trigonal NbTaMoC3 (space group P-3m1) / MS-B86bl / electronic DOS in a window of about ±0.4 eV centered on the Fermi energy: 0.411 states/eV per atom
tetragonal InAuNi2 (space group P4/mmm) / rev-vdW-DF2 (remark: without LO-TO splitting) / highest phonon wavenumber at q = 0 (without LO–TO splitting): 218 cm-1
rhombohedral In2Y2S (space group R-3m) / r2SCAN / E_f: -1.1 eV atom⁻¹
tetragonal GaMo2 (space group I4/mmm) / PBEsol / Debye temperature from elastic wave velocities: 421.8 K
orthorhombic GaZnTiLi (space group Pmmm), at the lattice parameters of MgTiZnGa / PBEsol / electron-phonon coupling strength λ: 0.326 / mean free path l_e of conduction electrons at 300 K: 5.913 nm
monoclinic Pd2Ta3HfSi4 (space group Cm) / PBEsol / cell volume per atom: 15 Å^3/atom
zinc-blende CdTe (space group F-43m), at 3 GPa / HSE06 / calculated minimum direct band gap: 1.751 eV; vs lab value: CdTe (zinc blende, F-43m) at ambient pressure: band gap = 1.5 eV
MgNiO2 (space group Pmmm), -1.5% uniaxial strain along [001] / PBEsol+DMFT / maximum dynamically screened moment of a d shell in the paramagnetic state: 1.876 μ_B / max. d-shell μ_inst: 1.906 μ_B
rhombohedral Ti2HfS6 (space group R-3) / rVV10 / E_f: -1.5 eV atom⁻¹
La3Y3Zn3AlIn2 (space group Imm2) / MACE-MPA-0 (machine-learned potential) / frequency of the lowest Γ-point optical mode (negative values denote imaginary frequencies): 33.39 cm-1
tetragonal ZrCo2Ge2 (space group I4/mmm) / PET-OMat-S (machine-learned potential) (remark: without LO-TO splitting) / highest phonon wavenumber at q = 0 (without LO–TO splitting): 323 cm-1
tetragonal ZnAgNaSiTe4 (space group I-4) / LDA / electron effective mass m*: 0.13 mₑ
monoclinic RhTeS2 (space group C2/m), +2.4% biaxial strain in (001), no Poisson relaxation / HISS / electronic DOS in a window of about ±0.2 eV centered on the Fermi energy: 0.257 states/eV per atom / average band velocity magnitude at E_F: 6.919 10⁵ m/s / energy difference ΔE with respect to the unstrained lattice: 16.42 meV atom⁻¹ / average in-plane stress (tensile positive): 5.050 GPa
rhombohedral AlGaNP (space group R3m), -0.5% (0001) biaxial strain / HSE06 / cell volume per atom: 15 Å^3/atom
polar orthorhombic HfO2 (space group Pca2_1), under uniaxial strain of -3% in the [001] direction / evGW0@r2SCAN / calculated minimum direct band gap: 6.614 eV; vs lab value: unstrained HfO2 (phase not stated): smallest direct gap = 5.9 eV
rhombohedral IrLa (space group R-3m) / WC (remark: doubtful) / average band velocity magnitude at E_F: 2.330 10⁵ m/s
tetragonal FeNb5 (space group P4/mmm), +1.6% biaxial strain in (001), no Poisson relaxation / HSE06 (remark: without LO-TO splitting) / highest phonon wavenumber at q = 0 (without LO–TO splitting): 227 cm-1
tetragonal Ti2BiLiO6 (space group P4mm) / r2SCAN (remark: doubtful: two programs disagree under PBEsol) / static dielectric constant: 35
orthorhombic Al2Co3Ge (space group Cmmm) / PBEsol+SOC / electronic DOS in a window of about ±0.2 eV centered on the Fermi energy: 0.456 states/eV per atom / max. atomic spin moment m_s: 0.485 μ_B / magnitude of the largest atomic orbital magnetic moment: 0.018 μ_B
tetragonal CaRbCsF4 (space group I4mm) / PET-MAD-S 1.6 (machine-learned potential) / C44: 10.52 GPa / Poisson's ratio ν_H in the Hill approximation: 0.297 / isotropic aggregate V_P: 3.999 km s⁻¹ / transverse elastic wave velocity in the polycrystal: 2.149 km s⁻¹ / Debye temperature from elastic wave velocities: 260.8 K
cubic CuRuMgSi (space group F-43m) / SevenNet-0 (machine-learned potential) / arithmetic mean of the Voigt and Reuss shear moduli: 25.42 GPa / Young's modulus E in the Hill approximation: 72.72 GPa / C11: 222.3 GPa / C12: 149.9 GPa / C44: 20.00 GPa / Poisson's ratio ν_H in the Hill approximation: 0.430
rhombohedral Mo3Nb2 (space group R-3m), pressure: 6 GPa / HSE06 / electronic DOS in a window of about ±0.2 eV centered on the Fermi energy: 0.432 states/eV per atom
tetragonal LuAsO4 (space group P4/nbm) / HSE06 / calculated minimum direct band gap: 5.259 eV
rhombohedral GaLuF6 (space group R-3) / HSE06 / calculated minimum direct band gap: 8.779 eV
trigonal WNbSSe3 (space group P3m1), pressure: 2 GPa / HSE06+D3(BJ) / electronic DOS in a window of about ±0.2 eV centered on the Fermi energy: 0.333 states/eV per atom
SrCaO2 (space group R-3m), -1.5% biaxial strain in the (11-20) plane / LAK / calculated E_g: 3.9 eV
orthorhombic InAu2 (space group Cmc2_1) / PBEsol / E_f: -0.2 eV atom⁻¹
tetragonal BaNaSF (space group P4/nmm), under uniaxial strain of +2.4% in the [001] direction / TM / energy difference ΔE with respect to the unstrained lattice: 1.380 meV atom⁻¹ / σ (uniaxial, tension positive): 0.935 GPa
monoclinic Al2In2N3Sb (space group Pm), -1.5% (100) biaxial strain / PET-OMat-S (machine-learned potential) / cell volume per atom: 17 Å^3/atom
MgAcGeBr (space group R-3m), at 1 GPa / r2SCAN+D3(BJ) (remark: without LO-TO splitting) / highest phonon wavenumber at q = 0 (without LO–TO splitting): 286 cm-1
orthorhombic PdRb2F3I (space group Amm2) / PBEsol (remark: without LO-TO splitting) / highest phonon wavenumber at q = 0 (without LO–TO splitting): 504 cm-1
monoclinic V2MgTe4 (space group C2/m) / HISS / hole effective mass (harmonic mean over directions): 0.174 mₑ / max. atomic spin moment m_s: 2.151 μ_B